Relaxed structures from a DFT study of the ligand transfer F* + CCl4 → Cl* + CFCl3, which hands Cl to a top In atom (originally bonded to 6 F) on InF3(01-12)

They can include metastable forms and reference structures, such as a clean host or a free molecule. Learned potentials proposed many of the starting structures, and made any amorphous part.

A slab (CCl4F72In24), relaxed in r2SCAN+rVV10 with the first 24 atoms held:
101
Lattice="11.4597 0 0 5.7299 10.2496 0 0 0 27.5" pbc="T T F"
F 4.925 1.24 6.003
F 10.655 1.24 6.003
F 7.801 6.435 6
F 13.531 6.436 6
F 10.554 8.828 6.565
F 16.284 8.828 6.565
F 7.689 9.105 6.56
F 13.419 9.105 6.56
F 5.389 3.709 6.727
F 11.118 3.709 6.727
F 2.524 3.971 6.723
F 8.254 3.971 6.723
In 0.406 0.037 7.272
In 6.136 0.037 7.272
F 1.966 1.437 7.312
F 7.696 1.437 7.312
In 3.796 2.465 7.317
In 9.526 2.465 7.317
In 6.662 5.218 7.319
In 12.392 5.218 7.319
F 4.825 6.239 7.313
F 10.555 6.239 7.314
In 9 7.645 7.278
In 14.73 7.645 7.277
F 4.728 0.992 8.483
F 10.46 0.994 8.483
F 7.552 6.726 8.462
F 13.291 6.714 8.463
F 9.638 8.376 9.118
F 15.348 8.351 9.142
F 6.773 9.588 9.121
F 12.497 9.564 9.117
F 3.713 3.337 9.2
F 9.45 3.335 9.201
F 6.615 4.311 9.189
F 12.349 4.31 9.192
F 5.833 6.764 10.547
F 11.577 6.768 10.518
F 3.01 0.868 10.627
F 8.733 0.871 10.599
F 8.791 5.904 10.605
F 14.511 5.918 10.644
F 5.949 1.759 10.701
F 11.687 1.76 10.723
In 4.09 2.568 11.107
In 9.819 2.559 11.109
In 6.944 5.107 11.101
In 12.665 5.106 11.107
In 9.791 7.646 11.077
In 15.518 7.653 11.124
In 6.941 10.23 11.103
In 12.665 10.232 11.084
F 7.922 8.446 11.455
F 13.665 8.48 11.538
F 5.093 4.306 11.583
F 10.82 4.301 11.585
F 10.869 9.343 11.582
F 16.591 9.362 11.57
F 8.041 3.447 11.674
F 2.313 3.452 11.684
F 7.132 0.672 13.044
F 7.279 5.896 13.009
F 12.986 5.898 13.023
F 10.174 6.852 12.971
F 1.358 0.604 13.094
F 4.254 1.825 13.062
F 9.971 1.848 13.076
F 4.415 6.92 13.053
F 6.324 3.49 13.73
F 12.054 3.48 13.745
F 9.092 9.167 13.696
F 14.968 9.266 13.78
In 10.104 7.734 14.844
F 11.92 8.766 14.753
In 4.875 2.562 14.905
In 10.612 2.553 14.929
F 3.332 3.973 14.876
F 9.069 3.977 14.908
In 7.23 4.985 14.881
In 12.95 4.983 14.889
In 7.743 10.156 14.943
In 13.458 10.192 14.884
In 4.346 7.749 14.975
F 6.193 8.75 14.991
F 8.491 6.525 15.448
F 5.618 6.191 15.451
F 11.368 6.242 15.486
F 14.222 6.478 15.519
F 6.153 1.075 15.618
F 3.305 1.393 15.619
F 9.048 1.383 15.638
F 11.919 1.095 15.654
F 6.104 3.727 16.19
F 11.811 3.767 16.207
F 9.064 9.007 16.183
F 14.521 8.96 16.208
Cl 4.59 7.82 18.141
Cl 7.468 7.955 18.25
Cl 6.147 5.426 18.661
C 6.052 7.165 18.94
Cl 5.937 7.5 20.673

A slab (CCl4F72In24), relaxed in r2SCAN+rVV10 with the first 24 atoms held:
101
Lattice="11.4597 0 0 5.7299 10.2496 0 0 0 27.5" pbc="T T F"
F 4.925 1.24 6.003
F 10.655 1.24 6.003
F 7.801 6.435 6
F 13.531 6.436 6
F 10.554 8.828 6.565
F 16.284 8.828 6.565
F 7.689 9.105 6.56
F 13.419 9.105 6.56
F 5.389 3.709 6.727
F 11.118 3.709 6.727
F 2.524 3.971 6.723
F 8.254 3.971 6.723
In 0.406 0.037 7.272
In 6.136 0.037 7.272
F 1.966 1.437 7.312
F 7.696 1.437 7.312
In 3.796 2.465 7.317
In 9.526 2.465 7.317
In 6.662 5.218 7.319
In 12.392 5.218 7.319
F 4.825 6.239 7.313
F 10.555 6.239 7.314
In 9 7.645 7.278
In 14.73 7.645 7.277
F 4.728 0.992 8.482
F 10.463 1 8.486
F 7.557 6.719 8.463
F 13.289 6.719 8.462
F 9.631 8.37 9.124
F 15.356 8.372 9.125
F 6.771 9.592 9.128
F 12.495 9.579 9.124
F 3.714 3.325 9.207
F 9.442 3.337 9.199
F 6.616 4.297 9.182
F 12.35 4.307 9.189
F 5.832 6.754 10.514
F 11.572 6.761 10.519
F 3.013 0.86 10.636
F 8.732 0.864 10.613
F 8.79 5.901 10.609
F 14.514 5.905 10.621
F 5.948 1.752 10.723
F 11.687 1.752 10.734
In 4.088 2.561 11.121
In 9.818 2.557 11.101
In 6.94 5.101 11.087
In 12.667 5.103 11.104
In 9.79 7.642 11.084
In 15.517 7.647 11.088
In 6.943 10.224 11.118
In 12.665 10.226 11.103
F 7.925 8.439 11.479
F 13.657 8.455 11.495
F 5.095 4.3 11.585
F 10.817 4.301 11.571
F 10.867 9.337 11.588
F 16.595 9.344 11.577
F 8.041 3.447 11.676
F 2.312 3.45 11.689
F 7.257 5.892 12.997
F 12.993 5.901 13.017
F 4.415 6.889 13.001
F 10.17 6.86 12.988
F 1.386 0.586 13.106
F 7.104 0.623 13.083
F 4.238 1.839 13.087
F 9.965 1.834 13.063
F 6.319 3.458 13.741
F 12.038 3.502 13.724
F 9.133 9.192 13.732
F 14.893 9.228 13.734
In 4.873 2.549 14.937
In 10.596 2.572 14.9
F 3.319 3.956 14.916
F 9.057 3.983 14.875
In 7.212 4.974 14.86
In 12.948 4.982 14.884
In 4.341 7.741 14.897
In 10.091 7.723 14.873
F 6.184 8.737 14.915
F 11.925 8.75 14.877
In 13.47 10.169 14.933
In 7.741 10.136 14.976
F 5.572 6.168 15.412
F 8.465 6.503 15.45
F 11.347 6.215 15.486
F 14.207 6.5 15.489
F 11.91 1.122 15.593
F 9.047 1.391 15.634
F 6.18 1.086 15.656
F 3.322 1.361 15.658
F 6.091 3.759 16.206
F 11.807 3.759 16.197
F 9.006 8.94 16.213
F 14.675 8.97 16.212
Cl 6.283 7.255 18.049
Cl 6.663 10.12 18.089
C 6.868 8.617 19.025
Cl 8.567 8.38 19.428
Cl 5.909 8.741 20.507

A slab (CCl4F72In24), relaxed in r2SCAN+rVV10 with the first 24 atoms held:
101
Lattice="11.4597 0 0 5.7299 10.2496 0 0 0 27.5" pbc="T T F"
F 4.925 1.24 6.003
F 10.655 1.24 6.003
F 7.801 6.435 6
F 13.531 6.436 6
F 10.554 8.828 6.565
F 16.284 8.828 6.565
F 7.689 9.105 6.56
F 13.419 9.105 6.56
F 5.389 3.709 6.727
F 11.118 3.709 6.727
F 2.524 3.971 6.723
F 8.254 3.971 6.723
In 0.406 0.037 7.272
In 6.136 0.037 7.272
F 1.966 1.437 7.312
F 7.696 1.437 7.312
In 3.796 2.465 7.317
In 9.526 2.465 7.317
In 6.662 5.218 7.319
In 12.392 5.218 7.319
F 4.825 6.239 7.313
F 10.555 6.239 7.314
In 9 7.645 7.278
In 14.73 7.645 7.277
F 4.729 0.992 8.482
F 10.457 0.992 8.482
F 7.563 6.716 8.464
F 13.293 6.719 8.464
F 9.628 8.364 9.129
F 15.354 8.385 9.118
F 6.772 9.575 9.117
F 12.496 9.579 9.124
F 3.714 3.328 9.204
F 9.447 3.335 9.201
F 6.62 4.303 9.187
F 12.335 4.322 9.199
F 5.828 6.753 10.494
F 11.56 6.754 10.536
F 3.013 0.86 10.62
F 8.728 0.864 10.615
F 8.785 5.9 10.626
F 14.497 5.908 10.641
F 5.943 1.752 10.726
F 11.673 1.756 10.708
In 4.083 2.562 11.118
In 9.808 2.559 11.108
In 6.932 5.106 11.099
In 12.653 5.097 11.128
In 9.781 7.644 11.096
In 15.515 7.649 11.07
In 6.936 10.233 11.091
In 12.662 10.225 11.104
F 7.918 8.453 11.485
F 13.656 8.454 11.495
F 5.082 4.308 11.575
F 10.813 4.283 11.622
F 10.863 9.34 11.582
F 16.595 9.348 11.562
F 2.296 3.432 11.672
F 8.028 3.445 11.677
F 7.254 5.913 13.008
F 4.463 6.902 12.972
F 10.149 6.878 13.01
F 1.379 0.635 13.065
F 7.09 0.623 13.084
F 9.972 1.828 13.068
F 4.231 1.864 13.094
F 12.939 5.852 13.052
F 6.299 3.51 13.74
F 9.162 9.224 13.717
F 14.897 9.268 13.712
F 12.096 3.451 13.795
In 4.374 7.782 14.847
In 4.876 2.586 14.941
In 10.588 2.555 14.914
F 9.034 3.97 14.853
In 7.209 5.005 14.881
In 10.075 7.748 14.894
F 6.214 8.769 14.862
F 11.899 8.787 14.917
In 7.75 10.185 14.911
In 13.466 10.173 14.933
F 3.321 3.99 14.951
In 12.929 4.983 14.961
F 14.185 6.597 15.323
F 5.607 6.25 15.471
F 11.345 6.255 15.523
F 8.483 6.505 15.487
F 6.192 1.124 15.647
F 11.922 1.101 15.637
F 3.342 1.368 15.642
F 9.039 1.387 15.649
F 6.079 3.795 16.214
F 11.694 3.775 16.229
F 8.943 8.979 16.199
F 14.699 8.979 16.194
Cl 13.828 5.503 17.828
Cl 2.589 2.648 18.236
C 13.59 4.167 19.006
Cl 11.903 4.115 19.508
Cl 3.169 4.482 20.401

A slab (CCl4F72In24), relaxed in r2SCAN+rVV10 with the first 24 atoms held:
101
Lattice="11.4597 0 0 5.7299 10.2496 0 0 0 27.5" pbc="T T F"
F 4.925 1.24 6.003
F 10.655 1.24 6.003
F 7.801 6.435 6
F 13.531 6.436 6
F 10.554 8.828 6.565
F 16.284 8.828 6.565
F 7.689 9.105 6.56
F 13.419 9.105 6.56
F 5.389 3.709 6.727
F 11.118 3.709 6.727
F 2.524 3.971 6.723
F 8.254 3.971 6.723
In 0.406 0.037 7.272
In 6.136 0.037 7.272
F 1.966 1.437 7.312
F 7.696 1.437 7.312
In 3.796 2.465 7.317
In 9.526 2.465 7.317
In 6.662 5.218 7.319
In 12.392 5.218 7.319
F 4.825 6.239 7.313
F 10.555 6.239 7.314
In 9 7.645 7.278
In 14.73 7.645 7.277
F 4.726 0.99 8.482
F 10.462 1 8.484
F 7.556 6.724 8.462
F 13.293 6.714 8.463
F 9.638 8.378 9.117
F 15.35 8.371 9.129
F 6.77 9.605 9.134
F 12.493 9.567 9.12
F 3.711 3.326 9.207
F 9.442 3.33 9.203
F 6.614 4.306 9.187
F 12.352 4.299 9.185
F 5.829 6.754 10.52
F 11.574 6.759 10.505
F 3.012 0.859 10.646
F 8.732 0.862 10.608
F 8.787 5.898 10.605
F 14.514 5.907 10.624
F 5.947 1.752 10.706
F 11.683 1.75 10.747
In 4.089 2.562 11.117
In 9.813 2.555 11.111
In 6.939 5.104 11.098
In 12.665 5.099 11.095
In 9.79 7.64 11.07
In 15.515 7.647 11.092
In 6.944 10.224 11.131
In 12.662 10.226 11.092
F 7.922 8.432 11.454
F 13.661 8.464 11.514
F 5.093 4.301 11.588
F 10.817 4.3 11.568
F 10.869 9.331 11.595
F 16.594 9.342 11.578
F 8.036 3.447 11.677
F 2.313 3.45 11.69
F 7.254 5.899 13.011
F 12.988 5.902 13.004
F 10.17 6.844 12.966
F 4.424 6.894 13.011
F 1.363 0.571 13.13
F 7.122 0.657 13.056
F 4.26 1.826 13.075
F 9.951 1.851 13.082
F 6.325 3.483 13.744
F 12.028 3.488 13.73
F 9.065 9.158 13.723
F 14.938 9.257 13.744
In 10.103 7.723 14.838
F 11.926 8.761 14.767
In 4.879 2.557 14.923
In 10.594 2.566 14.93
F 3.322 3.955 14.868
F 9.046 3.977 14.923
In 7.209 4.994 14.885
In 12.95 4.978 14.864
In 4.338 7.742 14.905
In 13.461 10.179 14.897
F 6.17 8.759 15.019
In 7.738 10.144 15.009
F 5.604 6.219 15.477
F 11.37 6.236 15.47
F 8.475 6.523 15.451
F 14.228 6.471 15.48
F 6.173 1.082 15.638
F 11.911 1.124 15.635
F 3.325 1.378 15.645
F 9.046 1.369 15.643
F 6.077 3.764 16.205
F 11.803 3.791 16.194
F 14.573 8.925 16.195
F 9.101 8.967 16.201
Cl 7.558 9.979 18.23
Cl 16.136 9.953 18.314
Cl 11.825 2.167 18.803
C 0.388 0.418 19.034
Cl 0.471 0.034 20.76

A slab (CCl4F72In24), relaxed in r2SCAN+rVV10 with the first 24 atoms held:
101
Lattice="11.4597 0 0 5.7299 10.2496 0 0 0 27.5" pbc="T T F"
F 4.925 1.24 6.003
F 10.655 1.24 6.003
F 7.801 6.435 6
F 13.531 6.436 6
F 10.554 8.828 6.565
F 16.284 8.828 6.565
F 7.689 9.105 6.56
F 13.419 9.105 6.56
F 5.389 3.709 6.727
F 11.118 3.709 6.727
F 2.524 3.971 6.723
F 8.254 3.971 6.723
In 0.406 0.037 7.272
In 6.136 0.037 7.272
F 1.966 1.437 7.312
F 7.696 1.437 7.312
In 3.796 2.465 7.317
In 9.526 2.465 7.317
In 6.662 5.218 7.319
In 12.392 5.218 7.319
F 4.825 6.239 7.313
F 10.555 6.239 7.314
In 9 7.645 7.278
In 14.73 7.645 7.277
F 4.729 0.991 8.482
F 10.461 0.997 8.484
F 7.555 6.724 8.462
F 13.292 6.715 8.463
F 9.636 8.377 9.118
F 15.349 8.362 9.135
F 6.772 9.594 9.126
F 12.496 9.566 9.118
F 3.713 3.328 9.206
F 9.444 3.335 9.2
F 6.614 4.308 9.189
F 12.351 4.306 9.19
F 5.83 6.758 10.531
F 11.575 6.766 10.514
F 3.014 0.863 10.634
F 8.731 0.869 10.6
F 8.786 5.902 10.607
F 14.512 5.914 10.635
F 5.946 1.756 10.71
F 11.684 1.757 10.731
In 4.087 2.564 11.118
In 9.815 2.558 11.107
In 6.939 5.105 11.1
In 12.664 5.104 11.103
In 9.788 7.645 11.074
In 15.518 7.651 11.107
In 6.943 10.23 11.113
In 12.664 10.23 11.087
F 7.919 8.439 11.455
F 13.666 8.474 11.528
F 5.092 4.302 11.589
F 10.815 4.303 11.571
F 10.871 9.337 11.585
F 16.595 9.354 11.573
F 8.038 3.448 11.678
F 2.31 3.452 11.689
F 7.257 5.897 13.013
F 12.986 5.901 13.017
F 10.167 6.842 12.968
F 4.421 6.904 13.029
F 1.378 0.604 13.1
F 7.125 0.662 13.051
F 4.249 1.828 13.08
F 9.96 1.846 13.073
F 6.318 3.483 13.744
F 12.03 3.495 13.733
F 9.101 9.175 13.693
F 14.958 9.267 13.761
In 10.102 7.726 14.837
F 11.922 8.762 14.763
In 4.874 2.558 14.926
In 10.6 2.557 14.922
F 3.318 3.953 14.88
F 9.044 3.961 14.914
In 7.211 4.989 14.885
In 12.947 4.98 14.881
In 4.351 7.751 14.932
F 6.203 8.745 14.944
In 13.459 10.182 14.891
In 7.751 10.15 14.96
F 5.616 6.22 15.487
F 11.368 6.236 15.481
F 8.496 6.5 15.457
F 14.239 6.467 15.491
F 6.168 1.082 15.633
F 11.908 1.097 15.62
F 9.053 1.363 15.643
F 3.316 1.382 15.659
F 6.079 3.761 16.207
F 11.81 3.762 16.202
F 14.539 8.926 16.197
F 9.062 8.968 16.169
Cl 5.007 8.762 18.147
Cl 1.722 0.029 18.4
Cl 7.526 7.375 18.475
C 6.602 8.806 18.928
Cl 6.393 8.863 20.683

A slab (CCl4F72In24), relaxed in r2SCAN+rVV10 with the first 24 atoms held:
101
Lattice="11.4597 0 0 5.7299 10.2496 0 0 0 27.5" pbc="T T F"
F 4.925 1.24 6.003
F 10.655 1.24 6.003
F 7.801 6.435 6
F 13.531 6.436 6
F 10.554 8.828 6.565
F 16.284 8.828 6.565
F 7.689 9.105 6.56
F 13.419 9.105 6.56
F 5.389 3.709 6.727
F 11.118 3.709 6.727
F 2.524 3.971 6.723
F 8.254 3.971 6.723
In 0.406 0.037 7.272
In 6.136 0.037 7.272
F 1.966 1.437 7.312
F 7.696 1.437 7.312
In 3.796 2.465 7.317
In 9.526 2.465 7.317
In 6.662 5.218 7.319
In 12.392 5.218 7.319
F 4.825 6.239 7.313
F 10.555 6.239 7.314
In 9 7.645 7.278
In 14.73 7.645 7.277
F 4.729 0.992 8.482
F 10.457 0.992 8.482
F 7.562 6.716 8.464
F 13.293 6.719 8.464
F 9.628 8.365 9.129
F 15.355 8.385 9.118
F 6.773 9.577 9.117
F 12.497 9.579 9.123
F 3.714 3.328 9.204
F 9.447 3.335 9.201
F 6.622 4.303 9.187
F 12.335 4.323 9.2
F 5.83 6.755 10.494
F 11.562 6.756 10.537
F 3.015 0.86 10.625
F 8.731 0.865 10.617
F 8.787 5.901 10.625
F 14.499 5.909 10.642
F 5.945 1.753 10.726
F 11.675 1.757 10.709
In 4.085 2.564 11.118
In 9.81 2.56 11.108
In 6.934 5.108 11.099
In 12.655 5.097 11.128
In 9.783 7.646 11.096
In 15.517 7.65 11.07
In 6.938 10.234 11.092
In 12.664 10.226 11.103
F 7.919 8.454 11.487
F 13.658 8.456 11.495
F 5.085 4.309 11.575
F 10.815 4.284 11.624
F 10.866 9.341 11.583
F 16.597 9.348 11.564
F 2.298 3.433 11.674
F 8.03 3.447 11.679
F 7.257 5.916 13.006
F 4.465 6.901 12.972
F 10.149 6.88 13.01
F 1.378 0.636 13.067
F 7.092 0.625 13.083
F 9.976 1.83 13.068
F 4.233 1.868 13.095
F 12.94 5.855 13.051
F 6.3 3.515 13.74
F 9.163 9.227 13.716
F 14.898 9.266 13.711
F 12.101 3.452 13.795
In 4.377 7.782 14.847
In 4.879 2.588 14.942
In 10.591 2.558 14.914
F 9.036 3.974 14.852
In 7.211 5.009 14.879
In 10.078 7.751 14.892
F 6.215 8.77 14.867
F 11.904 8.786 14.918
In 7.752 10.188 14.912
In 13.468 10.175 14.932
F 3.324 3.993 14.957
In 12.931 4.986 14.96
F 14.186 6.598 15.328
F 5.607 6.249 15.473
F 11.345 6.256 15.521
F 8.484 6.51 15.486
F 6.195 1.125 15.647
F 11.924 1.104 15.64
F 3.344 1.372 15.642
F 9.041 1.389 15.644
F 6.087 3.795 16.213
F 11.698 3.778 16.227
F 8.945 8.98 16.199
F 14.705 8.983 16.194
Cl 13.826 5.5 17.852
Cl 2.586 2.644 18.24
C 13.579 4.156 19.016
Cl 11.887 4.101 19.503
Cl 3.143 4.46 20.424
